With r²SCAN+D3(BJ), we obtain for orthorhombic AgNCO (Cmcm, no. 63) a formation energy per atom of 0.36 eV atom⁻¹.